DFT results

Task: estimate the PBEsol result for a (100) slab of tetragonal Zn4HgTe5 [I-4m2, no. 119] (4.4 Å film).
Answer: surface energy 0.25 J/m2

Task: estimate the HSE06 result for a (100) slab of orthorhombic CoZr3Ge2 [Pnma, no. 62] (10.6 Å film).
Answer: theoretical band gap 0.00 eV

Task: estimate the PBEsol result for a (100) slab of tetragonal Hg4MgSTe4 [I-4m2, no. 119] (6.8 Å film).
Answer: ionization potential 5.05 eV

Q: What does GAM give for Rh substituting for Mg in antifluorite Mg2Ge [Fm-3m] (6.25% Rh) (remark: doubtful)?
A: The net spin moment of the cell is 0.181 μB and the largest spin moment on one atom is 0.061 μB.

Task: estimate the HISS result for a neutral Mg antisite on the Sc site in cubic InSc2Mg [Fm-3m, no. 225] (32-atom cell).
Answer: density of states within about 0.4 eV of the Fermi level 0.565 states/eV per atom

Q: What does r2SCAN give for the neutral Ge vacancy (next to 1 Si and 3 Sn) in monoclinic Si7Ge2Sn5 [Cm, no. 8] (42-atom cell)?
A: The mean outward shift of the defect site's first shell of neighbours is -0.411 Å and the largest shift of a host atom is 0.799 Å.

Q: What does HISS give for the neutral As vacancy (site 3 of 3) in monoclinic AlGa7N5As3 [Cm, no. 8] (32-atom cell)?
A: The density of states within about 0.4 eV of the Fermi level is 0.088 states/eV per atom.

Q: What does HSE12 give for the (10-10) surface of Sc6IrSb2 [P-62m] (6.6 Å film)?
A: The density of states within about 0.2 eV of the Fermi level is 0.623 states/eV per atom.

Q: What does HSE06 give for a neutral Ag vacancy (site 5 of 5) in Ag5CuAl4 [Pm] (40-atom cell, from the pure elements) (remark: doubtful: it includes the strain energy of another functional's geometry)?
A: The formation energy is 0.84 eV.

Q: What does PBEsol give for substitutional Cr in cubic Mn [Fm-3m, no. 225] (1 in 27)?
A: The substitution energy is 0.27 eV.

Q: What does HSE06 give for the (100) surface of Zr3Al2 [P42/mnm] (3.8 Å film)?
A: The theoretical band gap is 0.00 eV.
In the lab, bulk Zr3Al2 (P42/mnm) shows a band gap of 0 eV (metallic, no gap).

Q: What does r2SCAN+SOC give for a (11-20) slab of rhombohedral PbMgF6 [R-3, no. 148] (10.6 Å film)?
A: The electron affinity is 6.39 eV.

Task: estimate the PET-OMat-S (machine-learned potential) result for tetragonal AgMn2Hf3 [P4/mmm, no. 123].
Answer: volume 17.2 Å³/atom

Q: What does HSE06 give for As substituting for N (site 1 of 2) in IrN2 [P21/c] (1 in 32) (remark: doubtful: it includes the strain energy of another functional's geometry)?
A: The substitution energy is 2.02 eV.

Q: What does PBEsol give for orthorhombic BiInMg [Pnma, no. 62]?
A: The lattice constant a is 7.772 Å, the lattice constant b is 5.008 Å, the lattice constant c is 8.529 Å, the density is 6.965 g/cm³, the mean distance to the nearest neighbour is 3.040 Å and the shortest distance between two atoms is 2.976 Å.

Task: estimate the PBEsol result for the (101) surface of TiNb4Ge3 [I4/mcm] (4.5 Å film).
Answer: surface energy 2.05 J/m2

Task: estimate the r2SCAN result for the neutral Zr vacancy (site 1 of 2) in orthorhombic Zr3HfO8 [C222, no. 21] (36-atom cell).
Answer: theoretical widest gap near the Fermi level 3.250 eV and theoretical gap between filled and empty levels 0.770 eV

Q: What does r2SCAN give for a (010) slab of orthorhombic CoUGe [Pnma, no. 62] (4.3 Å film) (remark: doubtful: it includes the strain energy of another functional's geometry)?
A: The surface energy is 1.48 J/m2.

Q: What does r2SCAN give for a (010) slab of orthorhombic CoNbAs [Pnma, no. 62] (7.4 Å film)?
A: The surface energy is 2.11 J/m2.

Q: What does rVV10 give for a 2D sheet of monoclinic Pb2CaBr6 [C2/m, no. 12] (1 layer)?
A: The electron affinity is 4.06 eV.

Q: What does HSE06 give for a (100) slab of tetragonal V7Ge [I4/mmm, no. 139] (4.2 Å film)?
A: The work function is 4.31 eV.

Task: estimate the r2SCAN result for Si substituting for P in In2GaPAs2 [P1] (1 in 6).
Answer: substitution energy 1.80 eV

Task: estimate the HLE17 result for luzonite Cu3AsS4.
Answer: density of states within about 0.4 eV of the Fermi level 0.192 states/eV per atom

Q: What does vdW-DF-C09 give for P substituting for Te (next to 1 Al) in LaAlTe2 [Pm] (1 in 12)?
A: The theoretical gap between filled and empty levels is 0.000 eV.